With r2SCAN, we obtain for GaSn (Cmcm) a Sn 5p electron count per atom (filled states) of 2.4 and a mean energy of the filled tin 5p states measured from the Fermi level of -3.21 eV. Calculations on Ti6PdGe (Pm-3) with r2SCAN yield a Ge 4p electron count per atom (filled states) of 3.3 and a mean energy of the filled germanium 4p states measured from the Fermi level of -3.23 eV. Calculations on intermetallic Y2AgGa8 (P4/mmm) with r2SCAN yield a Ga 4p electron count per atom (filled states) of 1.9 and a mean energy of the filled gallium 4p states measured from the Fermi level of -3.47 eV. Calculations on FeInAlF6 (C2) with r2SCAN+U yield an Al 3p electron count per atom (filled states) of 0.5, a VBM-referenced center of mass of the occupied Al 3p partial DOS of -6.30 eV, a F 2p electron count per atom (filled states) of 5.7 and a VBM-referenced center of mass of the occupied F 2p partial DOS of -5.26 eV. Calculations on lead yttrium oxide (Pb2Y2O7) (Fd-3m) with r2SCAN yield a Pb 6s electron count per atom (filled states) of 0.9, a VBM-referenced center of mass of the occupied Pb 6s partial DOS of -7.06 eV, a Pb 6p electron count per atom (filled states) of 0.9, a VBM-referenced center of mass of the occupied Pb 6p partial DOS of -3.52 eV, an Y 4d electron count per atom (filled states) of 1.1 and a VBM-referenced center of mass of the occupied Y 4d partial DOS of -2.46 eV. Calculations on tantalum beryllium phosphide (Ta2BeP) (P2_1/m) with r2SCAN yield a Ta 5d electron count per atom (filled states) of 4.2, a mean energy of the filled tantalum 5d states measured from the Fermi level of -3.32 eV, a P 3p electron count per atom (filled states) of 3.4 and a mean energy of the filled phosphorus 3p states measured from the Fermi level of -6.25 eV. Calculations on Sc4SnN2S (P-6m2) with r2SCAN yield a N 2p electron count per atom (filled states) of 4.2, a mean energy of the filled nitrogen 2p states measured from the Fermi level of -4.26 eV, a S 3p electron count per atom (filled states) of 4.8 and a mean energy of the filled sulfur 3p states measured from the Fermi level of -4.76 eV. With r2SCAN+U, we obtain for ytterbium neptunium oxide (Yb2NpO6) (P4_2/mnm) a Np 5f electron count per atom (filled states) of 3.5, a VBM-referenced center of mass of the occupied Np 5f partial DOS of -1.64 eV, an O 2p electron count per atom (filled states) of 4.7 and a VBM-referenced center of mass of the occupied O 2p partial DOS of -2.32 eV. With r2SCAN+rVV10, we obtain for barium palladium sulfide (BaPdS2) (Cmcm) a Ba 5p electron count per atom (filled states) of 6.0, a VBM-referenced center of mass of the occupied Ba 5p partial DOS of -12.80 eV, a Pd 4d electron count per atom (filled states) of 8.9, a VBM-referenced center of mass of the occupied Pd 4d partial DOS of -2.89 eV, a S 3p electron count per atom (filled states) of 5.0 and a VBM-referenced center of mass of the occupied S 3p partial DOS of -2.91 eV. With r2SCAN, we obtain for intermetallic FeRh6Pd (P4/mmm) a Fe 3d electron count per atom (filled states) of 6.4, a mean energy of the filled iron 3d states measured from the Fermi level of -3.55 eV, a Rh 4d electron count per atom (filled states) of 8.2, a mean energy of the filled rhodium 4d states measured from the Fermi level of -2.79 eV, a Pd 4d electron count per atom (filled states) of 9.1 and a mean energy of the filled palladium 4d states measured from the Fermi level of -3.41 eV. With r2SCAN, we obtain for Mg6PtGa (I4/mmm) a Pt 5d electron count per atom (filled states) of 9.4, a mean energy of the filled platinum 5d states measured from the Fermi level of -3.37 eV, a Ga 4s electron count per atom (filled states) of 1.7, a mean energy of the filled gallium 4s states measured from the Fermi level of -6.42 eV, a Ga 4p electron count per atom (filled states) of 3.5 and a mean energy of the filled gallium 4p states measured from the Fermi level of -3.02 eV. With r2SCAN, we obtain for tungsten iron boride (WFe2B4) (Immm) a W 5d electron count per atom (filled states) of 4.9, a mean energy of the filled tungsten 5d states measured from the Fermi level of -4.98 eV, a Fe 3d electron count per atom (filled states) of 6.8, a mean energy of the filled iron 3d states measured from the Fermi level of -2.85 eV, a B 2p electron count per atom (filled states) of 2.6 and a mean energy of the filled boron 2p states measured from the Fermi level of -6.28 eV. Calculations on sodium lithium cerium sulfide (NaLiCe2S4) (Imma) with r2SCAN yield a Ce 5d electron count per atom (filled states) of 1.7, a Ce 4f electron count per atom (filled states) of 1.2, a VBM-referenced center of mass of the occupied Ce 4f partial DOS of -0.41 eV, a S 3p electron count per atom (filled states) of 4.8 and a VBM-referenced center of mass of the occupied S 3p partial DOS of -3.21 eV. With r2SCAN, we obtain for yttrium cobalt germanide (YCoGe3) (I4mm) a Ge 4p electron count per atom (filled states) of 2.7 and a mean energy of the filled germanium 4p states measured from the Fermi level of -3.87 eV. With r2SCAN, we obtain for intermetallic Gd3CoNi (C2/m) a Ni 3d electron count per atom (filled states) of 8.9 and a mean energy of the filled nickel 3d states measured from the Fermi level of -1.89 eV. Calculations on kalsilite-type KFeSiO4 with r2SCAN+U yield an O 2p electron count per atom (filled states) of 5.2 and a VBM-referenced center of mass of the occupied O 2p partial DOS of -2.30 eV. With r2SCAN, we obtain for chromium manganese gallium carbide (Cr4Mn2Ga3C3) (C2/c) a Cr 3d electron count per atom (filled states) of 5.1, a mean energy of the filled chromium 3d states measured from the Fermi level of -2.48 eV, a Mn 3d electron count per atom (filled states) of 5.6, a mean energy of the filled manganese 3d states measured from the Fermi level of -2.83 eV, a Ga 4s electron count per atom (filled states) of 1.1 and a mean energy of the filled gallium 4s states measured from the Fermi level of -6.72 eV. Calculations on AgFeO3 (R-3) with r2SCAN+U yield an Ag 4d electron count per atom (filled states) of 9.3, a mean energy of the filled silver 4d states measured from the Fermi level of -3.83 eV, a Fe 3d electron count per atom (filled states) of 5.6, a mean energy of the filled iron 3d states measured from the Fermi level of -6.09 eV, an O 2p electron count per atom (filled states) of 5.0 and a mean energy of the filled oxygen 2p states measured from the Fermi level of -3.43 eV. With r2SCAN+rVV10, we obtain for potassium scandium zirconium telluride (K2Sc2ZrTe6) (C2/m) a Te 5p electron count per atom (filled states) of 4.7 and a VBM-referenced center of mass of the occupied Te 5p partial DOS of -2.35 eV. Calculations on Yb5Au3 (I4/mcm) with r2SCAN yield an Yb 5d electron count per atom (filled states) of 1.7, a mean energy of the filled ytterbium 5d states measured from the Fermi level of -2.58 eV, an Yb 4f electron count per atom (filled states) of 13.8, a mean energy of the filled ytterbium 4f states measured from the Fermi level of -0.34 eV, an Au 5d electron count per atom (filled states) of 9.6 and a mean energy of the filled gold 5d states measured from the Fermi level of -5.09 eV. With r2SCAN, we obtain for Sr2Pd4Zn3In (P-4m2) an In 5p electron count per atom (filled states) of 2.5 and a mean energy of the filled indium 5p states measured from the Fermi level of -2.82 eV. Calculations on yttrium palladium silicide (YPd2Si2) (I4/mmm) with r2SCAN yield an Y 4d electron count per atom (filled states) of 2.1, a mean energy of the filled yttrium 4d states measured from the Fermi level of -2.62 eV, a Pd 4d electron count per atom (filled states) of 9.3, a mean energy of the filled palladium 4d states measured from the Fermi level of -3.96 eV, a Si 3p electron count per atom (filled states) of 3.0 and a mean energy of the filled silicon 3p states measured from the Fermi level of -3.68 eV. Calculations on (C6H10N2)Br2 (P-1) with r2SCAN+rVV10 yield a C 2p electron count per atom (filled states) of 2.8, a VBM-referenced center of mass of the occupied C 2p partial DOS of -4.80 eV, a H 1s electron count per atom (filled states) of 0.6, a VBM-referenced center of mass of the occupied H 1s partial DOS of -6.72 eV, a N 2p electron count per atom (filled states) of 3.9 and a VBM-referenced center of mass of the occupied N 2p partial DOS of -7.97 eV. With r2SCAN+rVV10, we obtain for GaSb4Te7 (P-3m1) a Ga 4s electron count per atom (filled states) of 1.5, a mean energy of the filled gallium 4s states measured from the Fermi level of -5.27 eV, a Ga 4p electron count per atom (filled states) of 1.7, a Sb 5s electron count per atom (filled states) of 1.9, a mean energy of the filled antimony 5s states measured from the Fermi level of -9.06 eV and a Sb 5p electron count per atom (filled states) of 2.8.